First-principles data

With HSE06, we obtain for Rb2U3TcO12 in R-3m a calculated bandgap energy of 2.51 eV.

With r²SCAN+rVV10, we obtain for TlPaOBr4 in C2/m a conduction-band effective mass along b of 10 mₑ and an effective electron mass in the c direction of 21 mₑ.